Simulation summary

Q: What does r²SCAN+U give for K₂Ni₂TeO₆ (C2/m, no. 12)?
A: The unsigned on-site spin magnetic moment (Ni, w/ SOC) is 1.69 μ_B.

Q: What does r2SCAN give for Li2PuGeSe4 (P2/m)?
A: The unsigned on-site spin magnetic moment (Pu, w/ SOC) is 4.08 μ_B.

Task: estimate the r2SCAN result for AgRuTeO₆ (P-31c, no. 163).
Answer: unsigned on-site spin magnetic moment (Ru, w/ SOC) 1.42 μ_B

Q: What does r2SCAN give for Ta4Nb3V (P4/mmm)?
A: The unsigned on-site spin magnetic moment (V, w/ SOC) is 1.50 μ_B.

Task: estimate the r²SCAN+U result for LiCuNpO₄ (Imma, no. 74).
Answer: unsigned on-site spin magnetic moment (Np, w/ SOC) 0.92 μ_B and total spin moment (SOC included) 0.95 μB per formula unit

Task: estimate the r²SCAN+U result for FrMoF₆ (Immm, no. 71).
Answer: unsigned on-site spin magnetic moment (Mo, w/ SOC) 0.53 μ_B and total spin moment (SOC included) 1.00 μB per formula unit

Q: What does r²SCAN+U give for U₂Am₃O₁₀ (C2/m, no. 12)?
A: The unsigned on-site spin magnetic moment (U, w/ SOC) is 0.91 μ_B, the unsigned on-site spin magnetic moment (Am, w/ SOC) is 5.03 μ_B and the total spin moment (SOC included) is 18.35 μB per formula unit.

Q: What does r²SCAN+rVV10 give for Nb₂PtSe₆ (C2/m, no. 12)?
A: The unsigned on-site spin magnetic moment (Nb, w/ SOC) is 0.25 μ_B.

Q: What does r²SCAN+U give for Ac₂PuO₆ (Pnnm, no. 58)?
A: The unsigned on-site spin magnetic moment (Pu, w/ SOC) is 1.85 μ_B and the total spin moment (SOC included) is 1.88 μB per formula unit.

Task: estimate the r2SCAN result for MgIrCu (Imma, no. 74).
Answer: unsigned on-site spin magnetic moment (Ir, w/ SOC) 0.20 μ_B and total spin moment (SOC included) 0.20 μB per formula unit

Q: What does r2SCAN give for PuPd₆Au (P4/mmm, no. 123)?
A: The unsigned on-site spin magnetic moment (Pu, w/ SOC) is 3.88 μ_B.

Task: estimate the r²SCAN+rVV10 result for KCuSbBr₆ (C2, no. 5).
Answer: unsigned on-site spin magnetic moment (Cu, w/ SOC) 0.51 μ_B

Task: estimate the r2SCAN result for CaNp(PO4)2 (C2).
Answer: unsigned on-site spin magnetic moment (Np, w/ SOC) 2.53 μ_B and total spin moment (SOC included) 2.87 μB per formula unit

Q: What does r2SCAN give for WFe4Pd (F-43m)?
A: The unsigned on-site spin magnetic moment (W, w/ SOC) is 1.06 μ_B, the unsigned on-site spin magnetic moment (Fe, w/ SOC) is 2.51 μ_B and the total spin moment (SOC included) is 8.51 μB per formula unit.

Task: estimate the r²SCAN+rVV10 result for CuPuH2Cl8 (P-1).
Answer: unsigned on-site spin magnetic moment (Cu, w/ SOC) 0.57 μ_B, unsigned on-site spin magnetic moment (Pu, w/ SOC) 3.69 μ_B and total spin moment (SOC included) 2.87 μB per formula unit

Q: What does r²SCAN+rVV10 give for Ti₂SbTe₂ (R-3m, no. 166)?
A: The unsigned on-site spin magnetic moment (Ti, w/ SOC) is 0.46 μ_B.

Task: estimate the r²SCAN+U result for CaFeSnF₆ (P4₂nm, no. 102).
Answer: unsigned on-site spin magnetic moment (Fe, w/ SOC) 3.42 μ_B and total spin moment (SOC included) 4.00 μB per formula unit

Q: What does r2SCAN give for NpV2PoO8 (Imm2)?
A: The unsigned on-site spin magnetic moment (Np, w/ SOC) is 2.86 μ_B and the total spin moment (SOC included) is 4.68 μB per formula unit.

Q: What does r2SCAN give for FePt₂ (I4₁/amd, no. 141)?
A: The unsigned on-site spin magnetic moment (Fe, w/ SOC) is 3.40 μ_B, the unsigned on-site spin magnetic moment (Pt, w/ SOC) is 0.37 μ_B and the total spin moment (SOC included) is 4.01 μB per formula unit.

Task: estimate the r²SCAN+rVV10 result for YbICl₂ (C2/m, no. 12).
Answer: unsigned on-site spin magnetic moment (Yb, w/ SOC) 0.62 μ_B

Task: estimate the r²SCAN+rVV10 result for Rb₂PdSnBr₆ (Fm-3m, no. 225).
Answer: unsigned on-site spin magnetic moment (Pd, w/ SOC) 0.56 μ_B

Task: estimate the r2SCAN result for Eu₂SnS₄ (Pbam, no. 55).
Answer: unsigned on-site spin magnetic moment (Eu, w/ SOC) 6.64 μ_B

Task: estimate the r²SCAN+rVV10 result for Y4Sb3 (I-43d).
Answer: unsigned on-site spin magnetic moment (Y, w/ SOC) 0.29 μ_B and total spin moment (SOC included) 2.52 μB per formula unit

Task: estimate the r²SCAN+rVV10 result for AgAuBr₃ (P-1, no. 2).
Answer: unsigned on-site spin magnetic moment (Au, w/ SOC) 0.19 μ_B

Q: What does r²SCAN+U give for Na₂InPuBr₆ (R3, no. 146)?
A: The unsigned on-site spin magnetic moment (Pu, w/ SOC) is 4.65 μ_B and the total spin moment (SOC included) is 4.86 μB per formula unit.

Task: estimate the r2SCAN result for EuBi₃V₄O₁₆ (P-4m2, no. 115).
Answer: unsigned on-site spin magnetic moment (Eu, w/ SOC) 5.92 μ_B and total spin moment (SOC included) 5.97 μB per formula unit

Task: estimate the r²SCAN+rVV10 result for Cs₄CeAc₃Se₈ (R-3m, no. 166).
Answer: unsigned on-site spin magnetic moment (Ce, w/ SOC) 1.01 μ_B and total spin moment (SOC included) 0.99 μB per formula unit

Task: estimate the r²SCAN+rVV10 result for GeMoTe₆ (C2/m, no. 12).
Answer: unsigned on-site spin magnetic moment (Mo, w/ SOC) 0.90 μ_B and total spin moment (SOC included) 1.08 μB per formula unit

Q: What does r²SCAN+U+rVV10 give for TlFeCl3 (C2/c)?
A: The unsigned on-site spin magnetic moment (Fe, w/ SOC) is 3.58 μ_B.

Q: What does r2SCAN give for ThCoGe (Cmcm, no. 63)?
A: The unsigned on-site spin magnetic moment (Co, w/ SOC) is 0.98 μ_B and the total spin moment (SOC included) is 0.79 μB per formula unit.

Q: What does r2SCAN give for HfCoCuAl (P-3m1, no. 164)?
A: The unsigned on-site spin magnetic moment (Co, w/ SOC) is 0.96 μ_B.

Task: estimate the r2SCAN result for HfRhIrAl (F-43m, no. 216).
Answer: unsigned on-site spin magnetic moment (Rh, w/ SOC) 0.26 μ_B and total spin moment (SOC included) 0.41 μB per formula unit